HSE06 gives Cu2ZnSiS4 (space group Pmn21) (+4.5% uniaxial strain along [010]) a calculated Eg^dir of 2.744 eV. As measured, unstrained Cu2ZnSiS4 (wurtz-stannite, Pmn21) has a smallest direct gap of 3.32 eV (300 K).